Calculated properties

1. SnPb4SeTe4 (R3m): revTPSS volume 32.6 Å3/atom
2. Pb<sub>2</sub>ZrTaO<sub>6</sub> (P4/mmm): r2SCAN ρ 9.342 g/cm3, mean NN distance 2.202 Å, unit-cell parameter a 4.112 Å, cell length c 8.227 Å, mean Pb-site bond distance (CN = 12) 2.909 Å
3. IrPd<sub>2</sub>NiGe<sub>4</sub> (Pm): PBEsol mean Ir-site bond distance (CN = 10) 2.691 Å
4. Cd<sub>2</sub>ZnTe<sub>3</sub> (Imm2), [001] axis strained by +1.5%, remaining dimensions unchanged: MACE-MPA-0 (machine-learned potential) E<sub>strained</sub> − E<sub>unstrained</sub> 1.168 meV per atom, tension-positive uniaxial stress 0.724 GPa